Calculations on an O atom (bonded to 1 In and 3 Zn; 3.08 Å from the defect) at an O vacancy holding one H (charge +1; as H on metal; the missing O was bonded to 3 In and 1 Zn; nearest metals Zn at 1.9 Å, In at 2.2 Å, In at 2.6 Å, In at 2.7 Å and Zn at 2.7 Å) in amorphous indium-zinc oxide (1:1 In:Zn) with LAK on r2SCAN geometries (remark: such values missed their lab check; a learned potential made the glass) yield a quadrupole coupling C_Q of ¹⁷O of -1.28 MHz.
With r2SCAN on r2SCAN+rVV10 geometries, we obtain for intact adsorbed SiF4 on β-Si₃N₄ (0001) facet functionalized with NH₂ at 6.0/nm² and NH at 6.0/nm² (coverage 0.67 per nm²) a shift of the vacuum level by the adsorbate (relative to the adsorbate-free surface) of 1.16 eV.
Calculations on a C atom (bonded to 3 H and N; C-N 1.45 Å; one of 7 alike) of intact adsorbed Hf(NMe2)4 on pristine (-111) facet of m-HfO₂ (coverage 0.76 per nm²) with PBEsol ΔSCF on r2SCAN+rVV10 geometries (remark: its lab check passed, but had no case like this) yield a core-level C 1s binding energy (from the vacuum level of the adsorbate-free surface, calibrated to one measured line) of 290.47 eV.
With rev-vdW-DF2, we obtain for N-covered NiAl(110) surface with Al/Ni termination (atomic N adlayer) (0.94 nm² cell) (remark: lies above a mixture of thinner and denser layers in rev-vdW-DF2) a work function (4.3 per nm²) of 4.99 eV and a mean Bader charge per adsorbate (4.3 per nm²) of -1.83 e.
Calculations on vacant O site in amorphous In–Ga oxide (In:Ga = 1:1) (180-atom sample no. 4) with HISS + transition-state theory with r2SCAN prefactors (remark: a learned potential made the glass; not checked against measurements; corrected for the glass's own relaxation) yield a log10 of the defect's diffusivity in cm²/s (charge +2, at 100 °C) of -26.9, a log10 of the defect's diffusivity in cm²/s (charge +2, at 200 °C) of -21.2, a log10 of the defect's diffusivity in cm²/s (charge +2, at 300 °C) of -17.5 and a log10 of the defect's diffusivity in cm²/s (charge +2, at 400 °C) of -14.9.
With rev-vdW-DF2, we obtain for δ-Ni₂Si(100) (axes b < a < c), Ni-terminated: cyclo[CCHCHCHCH]* → cyclo[CCCHCHCH]* + H* a C-H distance in the transition state (breaking bond) of 1.85 Å, a magnitude of the transition state's imaginary frequency (rigid slab) of 538 cm-1, a net Bader charge on the adsorbate in the transition state of -0.97 e and a zero-point correction to the forward barrier of -0.19 eV.
Calculations on the initial uptake of tetrakis(dimethylamido)hafnium after the inhibitor 1,3-dimethylimidazol-2-ylidene (100 Pa; a full layer wherever it stays) on bare Cu(111) versus amorphous SiO2 with 4.1 OH per nm² (precursor at 10 Pa) with transition-state theory on r2SCAN+rVV10 (no better than guessing on published processes) (remark: this method missed its lab check on sticking probabilities; first steps on ideal surfaces, not a film's selectivity; one patch of a glass that a learned potential made; the slab has a lower form; this approach missed its lab check on selectivity; uptake on Cu(111) is rough; uptake on SiO2 is rough) yield a log10 of the uptake rate on Cu(111) over that on SiO2 (150 °C) of -22.4 and a log10 of the uptake rate on Cu(111) over that on SiO2 (250 °C) of -18.3.
With HSE06, we obtain for one H substituting for O in amorphous In-Ga-Zn oxide (In:Ga:Zn = 3:1:2) (mean over 3 sites with 3 In around the site) (remark: a learned potential made the glass; not checked against measurements; in r2SCAN it would probably ionise first at some sites) a lowest single-hop barrier (charge +1, from H on metal to a hydroxyl) of 1.40 eV.
Calculations on a Cr-on-Mo substitution in molybdenum disilicide (I4/mmm) with r2SCAN + defect scattering theory (remark: not checked against measurements; only the initial slope, as a whole at.% may add far less; may not be converged with the cell's size) yield a residual resistivity in the dilute limit (averaged over directions) of 2.06 μΩ cm per at.%, a residual resistivity in the dilute limit (along a) of 2.82 μΩ cm per at.% and a residual resistivity in the dilute limit (along c) of 0.519 μΩ cm per at.%.
Calculations on star-C4 adsorbed on Si-terminated NiSi2(111) (star-C4: three bare carbon atoms around a fourth) with RPBE//rev-vdW-DF2 (remark: the same calculation in rev-vdW-DF2 missed its lab check; the surface itself rearranges) yield a formation energy (against CH4(g) and H2(g)) of 11.77 eV.
Calculations on the gas-phase dissociation HfCl3(StBu)⁺ → HfCl2(StBu) + Cl⁺ with ωB97M-V//ωB97X-D3(BJ) (remark: not checked against measurements) yield a dissociation energy at 0 K of 9.37 eV.
Calculations on the reaction [C4H12NSi]* + Mo(C6H6)2 → [C4H12NSi]Mo(C6H6)* + C6H6 at a full inhibitor layer of bis(dimethylamino)dimethylsilane (bound by SiMe2(NMe2)2 + H* → SiC4H12N* + C2H7N; 2.1 per nm²), less one molecule per cell, on amorphous SiO2 with 4.1 OH per nm² (1.45 nm² cell, gas at 10 Pa) with transition-state theory on rev-vdW-DF2//r2SCAN+rVV10 (remark: not checked against measurements; a structure isn't fully relaxed; from a constrained structure, not a true saddle; one patch of a glass that a learned potential made; the reference layer relaxed to a lower form; the slab has a lower form; with estimated vibrations) yield a log10 of the net rate per site in s⁻¹, ignoring competing reactions (150 °C) of -24.4, a log10 of the net rate per site in s⁻¹, ignoring competing reactions (250 °C) of -19.9 and a log10 of the net rate per site in s⁻¹, ignoring competing reactions (350 °C) of -16.7.